First-principles data

| Compound | Space group | Functional | Remark | Result | experimental value |
|---|---|---|---|---|---|
| BeSiN₂ | Cm, #8 | r2SCAN | - | ρ 3.23 g/cc; energy above the convex hull of competing phases 41 meV/atom; cohesion energy 5.87 eV/atom | BeSiN2 (wurtzite, P63mc): density = 3.24 g/cm³ (calculated from lattice parameters, X-ray) |
| Ta₈CoTe | Cmcm, #63 | r²SCAN+rVV10 | - | largest atomic magnetic moment 1.22 μB; saturation magnetization 0.00 T; spin polarization ratio at the Fermi energy (absolute value) 0.0 %; lowest energy among non-FM spin configurations, referenced to FM -32 meV per magnetic atom | - |
| TlB₂F₇ | Pa3̄, #205 | r²SCAN0 | - | magnetization M 0.00 μ_B/atom | - |
| Mg₄MnO₅ | I4/m, #87 | r2SCAN | - | ρ 4.00 g/cc; energy above the convex hull of competing phases 24 meV/atom; cohesion energy 5.16 eV/atom | - |
| RbNaMoO₄ | P2₁, #4 | r2SCAN | - | magnetization M 0.00 μ_B/atom | - |
| CsKVF₇ | Cmme, #67 | r²SCAN+U | - | computed E_g 1.99 eV | - |
| ordered ZrI₀.₅Br₁.₅ | P2₁/m, #11 | r²SCAN+rVV10 | - | ρ 5.53 g/cc; energy above the convex hull of competing phases 31 meV/atom; cohesion energy 4.34 eV/atom | - |
| Ta₃Re₃SiB₂ | P6̄2m, #189 | r2SCAN | - | formation energy from the elements -0.52 eV/atom | - |
| ordered NaI₀.₂₅Cl₀.₇₅ | Cmcm, #63 | PBE | - | magnetization M 0.00 μ_B/atom | - |
| ZnTaO3F | Pc | HSE06 | - | computed min. direct gap 5.31 eV | - |
| InCl | Fm3̄m, #225 | DD-r²SCANH with spin-orbit coupling | - | computed E_g 2.27 eV | - |
| Ir₃S₈ | R3̄, #148 | r2SCAN | - | ρ 7.53 g/cc; energy above the convex hull of competing phases -13 meV/atom; cohesion energy 4.53 eV/atom | - |
| PbSnS2 | Pmn21 | r²SCAN+rVV10 | - | average volume per atom 25.4 Å³/atom | - |
| CrAsO3 | Pnma | r²SCAN+U | the magnetic order is undecided | magnetization M 0.60 μ_B/atom | - |
| CaBi2Se2S2 | R-3m | HSE06+D3 | - | average volume per atom 25.5 Å³/atom | - |
| RbTl₂I₃ | I4/mmm, #139 | HSEsol | - | formation energy from the elements -0.98 eV/atom | - |